Relaxed structures from a DFT study of CH2OH adsorbed on Rh(211) precovered with 5.6 Cl per nm²

They can include metastable forms and reference structures, such as a clean host or a free molecule. Learned potentials proposed many of the starting structures, and made any amorphous part.

A slab (CCl6H3ORh72), relaxed in rev-vdW-DF2 with the first 36 atoms held:
83
Lattice="10.4379 0 0 -2.0876 10.227 0 0 0 25" pbc="T T F"
Rh 9.394 0.852 6
Rh 7.307 2.557 6
Rh 5.219 4.261 6
Rh 3.131 5.966 6
Rh 1.044 7.67 6
Rh -1.044 9.375 6
Rh 3.479 0 6.778
Rh 1.392 1.704 6.778
Rh -0.696 3.409 6.778
Rh 7.654 5.114 6.778
Rh 5.567 6.818 6.778
Rh 3.479 8.523 6.778
Rh 5.915 0.852 7.556
Rh 3.827 2.557 7.556
Rh 1.74 4.261 7.556
Rh -0.348 5.966 7.556
Rh 8.002 7.67 7.556
Rh 5.915 9.375 7.556
Rh 0 0 8.334
Rh 8.35 1.704 8.334
Rh 6.263 3.409 8.334
Rh 4.175 5.114 8.334
Rh 2.088 6.818 8.334
Rh 0 8.523 8.334
Rh 2.436 0.852 9.112
Rh 0.348 2.557 9.112
Rh 8.698 4.261 9.112
Rh 6.611 5.966 9.112
Rh 4.523 7.67 9.112
Rh 2.436 9.375 9.112
Rh 6.959 0 9.89
Rh 4.871 1.704 9.89
Rh 2.783 3.409 9.89
Rh 0.696 5.114 9.89
Rh -1.392 6.818 9.89
Rh 6.959 8.523 9.89
Rh 9.383 0.845 10.633
Rh 7.304 2.555 10.638
Rh 5.215 4.25 10.639
Rh 3.121 5.957 10.643
Rh 1.034 7.664 10.654
Rh -1.042 9.352 10.667
Rh 1.374 1.69 11.4
Rh 9.723 3.385 11.45
Rh 7.643 5.086 11.425
Rh 5.56 6.796 11.4
Rh 3.48 8.492 11.438
Rh 1.368 10.221 11.426
Rh 5.91 0.839 12.191
Rh 3.828 2.562 12.211
Rh 1.729 4.269 12.193
Rh -0.353 5.974 12.224
Rh 7.996 7.653 12.202
Rh 5.906 9.361 12.205
Rh 10.417 0.002 12.974
Rh 8.341 1.697 12.998
Rh 6.259 3.415 12.997
Rh 4.165 5.091 12.978
Rh 2.106 6.783 12.978
Rh -0.015 8.537 13.078
Rh 2.435 0.861 13.693
Rh 0.307 2.518 13.707
Rh 8.663 4.241 13.715
Rh 4.542 7.651 13.746
Rh 2.461 9.378 13.723
Rh 6.533 5.947 13.794
Rh 6.965 8.62 14.438
Rh 6.989 0.009 14.455
Rh 4.898 1.747 14.454
Rh 2.872 3.445 14.481
Rh 0.676 5.14 14.489
Rh 8.988 6.79 14.52
Cl 1.013 8.488 15.35
Cl 1.37 1.648 15.71
C 5.71 5.866 15.694
O 4.641 6.833 15.77
H 5.324 4.854 15.882
H 3.782 6.336 15.904
Cl 9.159 4.694 16.021
Cl 6.13 1.112 16.347
Cl 2.322 4.964 16.259
Cl 8.201 8.208 16.35
H 6.497 6.17 16.396

A slab (CCl6H3ORh72), relaxed in rev-vdW-DF2 with the first 36 atoms held:
83
Lattice="10.4379 0 0 -2.0876 10.227 0 0 0 25" pbc="T T F"
Rh 9.394 0.852 6
Rh 7.307 2.557 6
Rh 5.219 4.261 6
Rh 3.131 5.966 6
Rh 1.044 7.67 6
Rh -1.044 9.375 6
Rh 3.479 0 6.778
Rh 1.392 1.704 6.778
Rh -0.696 3.409 6.778
Rh 7.654 5.114 6.778
Rh 5.567 6.818 6.778
Rh 3.479 8.523 6.778
Rh 5.915 0.852 7.556
Rh 3.827 2.557 7.556
Rh 1.74 4.261 7.556
Rh -0.348 5.966 7.556
Rh 8.002 7.67 7.556
Rh 5.915 9.375 7.556
Rh 0 0 8.334
Rh 8.35 1.704 8.334
Rh 6.263 3.409 8.334
Rh 4.175 5.114 8.334
Rh 2.088 6.818 8.334
Rh 0 8.523 8.334
Rh 2.436 0.852 9.112
Rh 0.348 2.557 9.112
Rh 8.698 4.261 9.112
Rh 6.611 5.966 9.112
Rh 4.523 7.67 9.112
Rh 2.436 9.375 9.112
Rh 6.959 0 9.89
Rh 4.871 1.704 9.89
Rh 2.783 3.409 9.89
Rh 0.696 5.114 9.89
Rh -1.392 6.818 9.89
Rh 6.959 8.523 9.89
Rh 9.383 0.845 10.643
Rh 7.303 2.545 10.638
Rh 5.204 4.255 10.642
Rh 3.127 5.95 10.643
Rh 1.033 7.663 10.639
Rh -1.048 9.366 10.641
Rh 1.377 1.688 11.406
Rh 7.636 5.091 11.406
Rh 5.562 6.811 11.449
Rh 3.462 8.499 11.401
Rh 9.728 3.396 11.46
Rh 1.379 10.21 11.46
Rh 5.916 0.847 12.19
Rh 3.835 2.559 12.21
Rh 1.737 4.272 12.204
Rh -0.372 5.978 12.213
Rh 8.014 7.66 12.21
Rh 5.91 9.377 12.204
Rh 8.341 1.69 13.012
Rh 6.25 3.4 12.974
Rh 4.166 5.105 13.011
Rh 2.079 6.805 12.976
Rh -0.003 8.517 13.006
Rh 8.342 10.22 12.977
Rh 2.445 0.817 13.727
Rh 0.307 2.547 13.722
Rh 8.676 4.219 13.73
Rh 6.572 5.94 13.725
Rh 4.527 7.639 13.706
Rh 2.39 9.346 13.729
Rh 0.717 5.105 14.428
Rh 6.933 8.572 14.445
Rh 7.043 0.043 14.484
Rh 4.869 1.727 14.457
Rh 2.83 3.468 14.503
Rh -1.299 6.94 14.56
Cl 1.376 1.672 15.709
Cl 7.473 4.92 15.695
Cl 3.417 8.371 15.705
H 3.642 5.561 15.875
Cl 6.361 1.495 16.239
C 3.652 4.498 16.154
H 4.659 4.082 16.284
Cl 8.278 8.462 16.284
Cl 0.383 6.194 16.424
O 2.866 4.177 17.23
H 2.065 4.748 17.22

A slab (CCl6H3ORh72), relaxed in rev-vdW-DF2 with the first 36 atoms held:
83
Lattice="10.4379 0 0 -2.0876 10.227 0 0 0 25" pbc="T T F"
Rh 9.394 0.852 6
Rh 7.307 2.557 6
Rh 5.219 4.261 6
Rh 3.131 5.966 6
Rh 1.044 7.67 6
Rh -1.044 9.375 6
Rh 3.479 0 6.778
Rh 1.392 1.704 6.778
Rh -0.696 3.409 6.778
Rh 7.654 5.114 6.778
Rh 5.567 6.818 6.778
Rh 3.479 8.523 6.778
Rh 5.915 0.852 7.556
Rh 3.827 2.557 7.556
Rh 1.74 4.261 7.556
Rh -0.348 5.966 7.556
Rh 8.002 7.67 7.556
Rh 5.915 9.375 7.556
Rh 0 0 8.334
Rh 8.35 1.704 8.334
Rh 6.263 3.409 8.334
Rh 4.175 5.114 8.334
Rh 2.088 6.818 8.334
Rh 0 8.523 8.334
Rh 2.436 0.852 9.112
Rh 0.348 2.557 9.112
Rh 8.698 4.261 9.112
Rh 6.611 5.966 9.112
Rh 4.523 7.67 9.112
Rh 2.436 9.375 9.112
Rh 6.959 0 9.89
Rh 4.871 1.704 9.89
Rh 2.783 3.409 9.89
Rh 0.696 5.114 9.89
Rh -1.392 6.818 9.89
Rh 6.959 8.523 9.89
Rh 5.209 4.252 10.631
Rh 3.125 5.953 10.642
Rh 1.035 7.661 10.642
Rh -1.053 9.365 10.629
Rh 9.367 0.849 10.664
Rh 7.303 2.528 10.665
Rh 1.369 1.688 11.401
Rh 7.639 5.092 11.401
Rh 3.47 8.497 11.408
Rh 1.366 10.224 11.423
Rh 9.735 3.401 11.459
Rh 5.555 6.799 11.453
Rh 5.916 0.848 12.204
Rh 3.825 2.548 12.187
Rh 1.753 4.261 12.208
Rh -0.344 5.979 12.21
Rh 7.998 7.665 12.185
Rh 5.918 9.365 12.203
Rh 6.255 3.396 12.965
Rh 4.168 5.09 12.997
Rh 2.088 6.824 12.984
Rh -0.007 8.515 13.006
Rh 8.344 10.218 12.962
Rh 8.369 1.728 13.092
Rh 2.423 0.788 13.722
Rh 0.362 2.579 13.72
Rh 8.721 4.278 13.717
Rh 6.56 5.935 13.72
Rh 4.516 7.629 13.736
Rh 2.404 9.382 13.662
Rh 6.957 8.56 14.441
Rh 4.896 1.659 14.456
Rh 2.841 3.493 14.487
Rh 0.748 5.171 14.47
Rh -1.312 6.888 14.487
Rh 4.724 10.039 14.611
Cl 8.171 1.52 15.483
Cl 1.361 1.68 15.712
Cl 7.641 5.083 15.711
O 4.148 7.505 15.87
H 3.227 7.135 16.014
Cl 4.491 3.17 16.189
Cl 8.479 8.432 16.205
C 4.235 8.885 16.265
Cl 1.447 6.094 16.446
H 3.28 9.23 16.689
H 5.073 8.986 16.969

A slab (CCl6H3ORh72), relaxed in rev-vdW-DF2 with the first 36 atoms held:
83
Lattice="10.4379 0 0 -2.0876 10.227 0 0 0 25" pbc="T T F"
Rh 9.394 0.852 6
Rh 7.307 2.557 6
Rh 5.219 4.261 6
Rh 3.131 5.966 6
Rh 1.044 7.67 6
Rh -1.044 9.375 6
Rh 3.479 0 6.778
Rh 1.392 1.704 6.778
Rh -0.696 3.409 6.778
Rh 7.654 5.114 6.778
Rh 5.567 6.818 6.778
Rh 3.479 8.523 6.778
Rh 5.915 0.852 7.556
Rh 3.827 2.557 7.556
Rh 1.74 4.261 7.556
Rh -0.348 5.966 7.556
Rh 8.002 7.67 7.556
Rh 5.915 9.375 7.556
Rh 0 0 8.334
Rh 8.35 1.704 8.334
Rh 6.263 3.409 8.334
Rh 4.175 5.114 8.334
Rh 2.088 6.818 8.334
Rh 0 8.523 8.334
Rh 2.436 0.852 9.112
Rh 0.348 2.557 9.112
Rh 8.698 4.261 9.112
Rh 6.611 5.966 9.112
Rh 4.523 7.67 9.112
Rh 2.436 9.375 9.112
Rh 6.959 0 9.89
Rh 4.871 1.704 9.89
Rh 2.783 3.409 9.89
Rh 0.696 5.114 9.89
Rh -1.392 6.818 9.89
Rh 6.959 8.523 9.89
Rh 9.39 0.841 10.637
Rh 7.292 2.548 10.647
Rh 5.215 4.249 10.638
Rh 3.121 5.963 10.644
Rh 1.04 7.659 10.642
Rh -1.052 9.369 10.637
Rh 9.721 3.39 11.412
Rh 7.653 5.091 11.437
Rh 5.551 6.798 11.408
Rh 1.381 10.207 11.406
Rh 1.378 1.689 11.457
Rh 3.47 8.504 11.478
Rh 5.93 0.842 12.223
Rh 3.827 2.559 12.194
Rh 1.719 4.278 12.212
Rh -0.342 5.956 12.213
Rh 7.988 7.656 12.192
Rh 5.898 9.374 12.211
Rh 8.345 1.7 12.975
Rh 6.246 3.412 13.004
Rh 4.17 5.107 12.963
Rh 2.085 6.817 13.018
Rh -0.013 8.516 12.973
Rh -2.087 10.223 12.997
Rh 2.4 0.848 13.705
Rh 0.326 2.521 13.726
Rh 8.65 4.247 13.723
Rh 2.425 9.331 13.733
Rh 6.573 5.966 13.789
Rh 4.512 7.645 13.769
Rh 2.832 3.405 14.43
Rh 8.998 6.869 14.44
Rh 7.039 8.533 14.425
Rh 4.84 1.797 14.467
Rh 7.042 0.058 14.575
Rh 0.786 5.239 14.578
Cl 9.614 3.242 15.695
C 5.786 5.907 15.712
Cl 1.289 10.179 15.705
O 4.612 6.74 15.771
H 3.818 6.149 15.881
H 5.535 4.864 15.95
Cl 6.412 1.813 16.157
Cl -0.127 6.75 16.305
Cl 2.453 4.598 16.377
H 6.536 6.331 16.395
Cl 6.317 9.453 16.401
